surface decomposition of CH3N(CH3)CH2CH* to CH3N(CH3)CHCH* + H* on the Al termination of NiAl(100) by rev-vdW-DF2 (remark: this method missed its lab check) -> barrier height from the adsorbed reactant to the transition state 0.88 eV
hydroxyl-covered monoclinic HfO2(001) with a bridging OH density of 7.6 × 10¹⁴ cm⁻², surface O atom (bonded to H and 2 Hf, and to Hf of the adsorbate; 0.1 Å above the adsorbate-free surface's top heavy atom) beside intact adsorbed HfCl4, coverage 0.95 per nm² by HSE06 ΔSCF on r2SCAN+rVV10 geometries (remark: its lab check passed, but had no case like this; partly dissociated, with a bond stretched by over 18%) -> O 1s binding energy (referenced to the vacuum level of the adsorbate-free surface, calibrated to one measured line) 537.30 eV, XPS chemical shift of O 1s from the substrate component 1.99 eV
HfO4Zr (space group Pc), tantalum-for-hafnium substitution paired with a scandium-for-hafnium substitution, polar orthorhombic phase, Hf and Zr in alternate (001) planes, charge +1, spin 1/2, about C1 symmetry, nucleus: Zr with 7 O at 2.02 to 2.27 Å, 2.27 Å from the atom with the most spin by HSE06 (remark: the isotropic part lacks core polarization) -> b(⁹¹Zr) (axial hf coupling, A∥ = a + 2b) 0.35 MHz
tetragonal O3SrTi (space group I4/mcm), gold-for-titanium substitution, net spin 1 μB at charge 0 and 0 μB at charge -1 by HSE06 + one-dimensional multiphonon theory (remark: one charge is never the lowest (negative U); depends on the cell's size; may include a distortion of the host itself; other routes probably dominate; depends on where the coupling is taken; such values missed their lab check badly, and real capture can be far faster) -> direct multiphonon hole capture cross-section at 300 K, charge state -1 2.9e-15 cm², direct multiphonon hole capture cross-section at 150 K, charge state -1 2.5e-15 cm², direct multiphonon hole capture cross-section at 450 K, charge state -1 3.5e-15 cm², hole capture coefficient Cp at 300 K by direct multiphonon capture, initial charge state -1 1.9e-08 cm³/s, thermal activation energy of σp near 300 K, hole capture by the defect in charge state -1 0.01 eV
amorphous In-Ga-Zn oxide (In:Ga:Zn = 1:3:2), Ga atom (bonded to 4 O; 3.40 Å from the defect) at an O vacancy with one H 3.9 Å away (charge -1; as H on metal; the missing O was bonded to 2 Ga and 1 Zn; the metals nearest to the vacant site are Zn at 1.2 Å, Ga at 1.8 Å, Ga at 2.2 Å, Zn at 3.1 Å and Zn at 3.6 Å) by LAK on r2SCAN geometries (remark: such values missed their lab check; a learned potential made the glass; metals trap two of the electrons, and in HSE06 such forms are almost never as stable as charge +1; includes a lasting rearrangement of the glass) -> gallium-71 quadrupolar coupling C_Q 11.8 MHz
SiH2I2* → SiHI2* + H* over Si-terminated CoSi2(111) in the presence of 3.6 CO per nm², 1.12 nm² cell by optB88-vdW//rev-vdW-DF2 (remark: the same calculation in rev-vdW-DF2 missed its lab check on clean surfaces' barriers) -> barrier height from the adsorbed reactant to the transition state 0.74 eV, ETS − E(separately adsorbed products) 1.23 eV, apparent activation energy relative to the gas-phase reactant 0.01 eV
germanium dangling bond with two Ge neighbors and one O neighbor, near the interface between Ge(001) and HfO2, 0.4 Å into the Ge from interface 2, the lower (001) face of Ge against HfO2, total charge 0, reaction: Ge• + HF → Ge-F + H by r2SCAN+rVV10 (remark: one path at one site in one model; may include a change elsewhere in the stack; not checked against measurements) -> E(separated products) − E(separated reactants) 1.39 eV
Ga-Zn-O in the amorphous phase (Ga:Zn at. ratio 1:5), Zn atom (bonded to 3 O; 3.48 Å from the defect) at an O vacancy (charge +2; the missing O was bonded to 2 Ga and 1 Zn; nearest metals Ga at 2.1 Å, Zn at 2.6 Å, Zn at 3.0 Å, Ga at 3.3 Å and Zn at 3.4 Å) by LAK on r2SCAN geometries (remark: such values missed their lab check; a learned potential made the glass; the sign means little, as η is near 1) -> ⁶⁷Zn NMR quadrupolar coupling parameter C_Q 40.1 MHz
ZrC (space group Fm-3m), in shear on (110) along [1-10], other stresses relaxed by r2SCAN (remark: past the first instability in r2SCAN) -> Cauchy shear stress τ under 14% shear deformation 22.0 GPa, Cauchy shear stress τ under 17.5% shear deformation 25.4 GPa, Cauchy shear stress τ under 21% shear deformation 27.7 GPa, Cauchy shear stress τ under 24.5% shear deformation 29.0 GPa, Cauchy shear stress τ under 28% shear deformation 29.6 GPa, Cauchy shear stress τ under 31.5% shear deformation 29.1 GPa
gaseous AsH(NEt2)2, name: bis(diethylamino)arsine by binary-encounter-Bethe (BEB) theory on G0W0 levels//ωB97X-D3(BJ) (remark: this method missed its lab check) -> maximum total electron-impact ionization cross section 33.6 Å²
O3 adsorbed on α-cristobalite SiO2(101) with 4.9 Si-H per nm², coverage 0.61 per nm², intact by r2SCAN+rVV10 (remark: at best metastable, as a reacted form is lower in r2SCAN+rVV10) -> Bader charge on the adsorbate (net, positive for electron loss) -0.02 e, vacuum level shift ΔE_vac due to adsorption -0.10 eV
zinc-blende InP (space group F-43m), interstitial P, charge -1, C2 symmetry by r2SCAN (remark: may depend on the cell's size and k-points) -> P-P bond distance at the defect site 2.174 angstrom, net spin magnetic moment 0 μB
(001) superlattice composed of the perovskites SrTiO3 and LaScO3, 1 and 1 cation planes in turn, stress-free, space group Pc by r2SCAN+rVV10 (remark: not checked against measurements) -> O weight at the valence band maximum (VBM) 0.94, Ti contribution to the conduction band minimum 0.88, O contribution to the conduction band minimum 0.09
gas-phase reaction Ru(chd)(CO)2 + Si(OH)(NH2)3 → RuH(OSi(NH2)3)(chd)(CO)2, second reactant: a molecular model of a silanol on nitride; surface modeled: silicon nitride; chd: 1,3-cyclohexadiene by ωB97M-V//ωB97X-D3(BJ) (remark: not checked against measurements; the new group bends back onto the metal, which a surface may not allow) -> enthalpy change from reactants to products at 298 K -67.4 kJ mol⁻¹, free enthalpy of reaction ΔrG at 100 °C and 1 bar 6.5 kJ mol⁻¹, free enthalpy of reaction ΔrG at 200 °C and 1 bar 27.7 kJ mol⁻¹, free enthalpy of reaction ΔrG at 300 °C and 1 bar 49.1 kJ mol⁻¹, free enthalpy of reaction ΔrG at 400 °C and 1 bar 70.5 kJ mol⁻¹
Ru(0001), with a quarter layer of O in hcp hollows (2×2), band of the symmetric Ru-F stretch of F bonded to two Ru (one mode per cell) at the reacting site after the step WF6 → WF5* + F*, 1.0 nm² cell by PBEsol (remark: such values missed their lab check in r2SCAN+rVV10; the product may have lower forms) -> harmonic wavenumber 415 cm⁻¹
clean Ag(111), Cl atom (bonded to 3 Ag of the surface) of the adsorbed product of the step MoCl5 → MoCl4* + Cl*, coverage 0.87 per nm² by r2SCAN+rVV10 (remark: may be in another magnetic state; the product may have lower forms) -> distance from Cl to the nearest surface Ag atom 2.60 angstrom, d_max(Cl–Ag) to the surface 2.62 angstrom, vertical distance above the highest heavy atom of the adsorbate-free surface 2.0 angstrom
corundum (Al2O3), platinum interstitial, charge -1, spin 1/2, about C1 symmetry, nucleus: Pt with 3 O at 2.15 to 2.24 Å and 4 Al at 2.29 to 2.31 Å, part of the defect and with the most spin by DD-PBE0 on HSE06 geometries (remark: transition-metal guests' couplings missed their lab check; this charge is never the stable one) -> isotropic ¹⁹⁵Pt hyperfine coupling constant A_iso 19111 MHz, anisotropic ¹⁹⁵Pt hyperfine coupling constant b (A∥ = a + 2b) 101 MHz
reaction SiH3Cl* → SiH3* + Cl* on Si-terminated MnP-type RhSi(011) (axes b < a < c) precovered with 8.8 Cl per nm², 1.58 nm² cell by harmonic transition-state theory on RPBE//rev-vdW-DF2 (remark: the reactant is unbound in this method, so this means little) -> log10 of the forward rate constant in s⁻¹ at 200 °C -16.1, log10 of the forward rate constant in s⁻¹ at 300 °C -11.2, log10 of the forward rate constant in s⁻¹ at 400 °C -7.8
In-Zn-O in the amorphous phase (In:Zn at. ratio 1:5), O atom (neighbours Zn at 2.02 Å (which has 4 O), Zn at 2.04 Å (5 O), Zn at 2.05 Å (4 O), In at 2.20 Å (6 O), Zn at 2.28 Å (5 O)), defect-free, quenched sample 5, 1 eV broadening, energy scale calibrated to ZnO's measured peak by LAK with a full core hole on r2SCAN geometries (remark: such values missed their lab check; a learned potential made the glass) -> O K-edge onset energy (σ = 0.25 Mb) 532.22 eV, O K-edge absorption centroid position in the 528–548 eV window 538.46 eV, X-ray absorption peak energy Ep (O K edge, 1st of 2 peaks) 533.7 eV, O K-edge absorption peak energy (2nd of 2 peaks) 537.9 eV
Hf (space group P63/mmc), Na impurity by RPBE on r2SCAN geometries (remark: the same calculation in r2SCAN missed its lab check on differences between solutes) -> equilibrium vacancy-mechanism diffusion activation energy Q, measured from its lowest-energy site 3.08 eV
non-crystalline In–Ga–Zn oxide with [In]:[Ga]:[Zn] = 1:1:4, Zn atom (bonded to 3 O; to 4 O without the defect; 1.58 Å from the defect) at an O vacancy (charge 0; the missing O was bonded to 1 In and 3 Zn; nearest metals Zn at 1.5 Å, Zn at 1.6 Å, Zn at 1.6 Å, In at 2.4 Å and Zn at 3.6 Å) by r2SCAN (remark: such values missed their lab check; a learned potential made the glass) -> ⁶⁷Zn NMR quadrupolar coupling parameter C_Q -15.9 MHz, η (EFG) 0.18
Mo (space group Im-3m), cleavage fracture on a (100) plane decorated with P_Mo substitutional defects, 2.52 P per nm² or 1 per 4 primitive cells of the plane, neutral cell, cut between atomic planes 1.58 Å apart by r2SCAN (remark: not checked against measurements; r2SCAN probably overstates the clean faces' magnetism) -> W_sep(with P) − W_sep(pure) per P atom for rigid cleavage -2.32 eV, maximum traction under rigid separation 39.0 GPa, change in peak cohesive stress (σ_max − σ_max,pure)/σ_max,pure -9.1 %
the gas-phase protolysis Si(OCH3)4 + N2H4 → Si(NHNH2)(OCH3)3 + CH3OH by PBE0-D3(BJ)//ωB97X-D3(BJ) -> enthalpy change from reactants to products at 298 K 45.8 kJ mol⁻¹
zinc-blende AlAs (space group F-43m), Au migration by the interstitial mechanism, path: the lowest for long-range travel, charge +1 by HSE06 (remark: not checked against measurements) -> migration barrier Em 0.19 eV